crystal, system, theory, remark, ⟨ECoN⟩ of Gd, average bond length d_avg at the Gd site [Å], average net Bader charge per Gd atom [e], shortest Gd–Gd distance [Å], separation of the closest Gd–V_O pair [Å], mean change in the vectors of bonds distant from the dopant sites [Å]
a free-standing (001) film of 6 cation layers cut from monoclinic (P21/c) HfO2, "2×1 cell, bare, doped with 2 Gd for Hf and 1 O vacancy per 53 Å² cell, dopants in the second cation layer", r²SCAN+rVV10, not checked against measurements; includes a move of the O vacancy to the surface, 5.95, 2.261, 2.09, 3.41, 3.93, 0.04